At the MS-B86bl level, Au2CuSn3 [Cmcm] (remark: doubtful: it includes the strain energy of another functional's geometry) shows an E_f of -0.18 eV per atom.
At the optB88-vdW level, a neutral vacancy on the Al sublattice (V_Al) (3-fold site) in LuAl3C3 [P63/mmc] (supercell of 56 atoms) (remark: doubtful: the moment doesn't fit the electron count, so bands are partly filled on this k-mesh) shows a net spin magnetic moment per cell of 1.979 Bohr magnetons and a largest local spin magnetic moment μ_spin of 0.272 Bohr magnetons.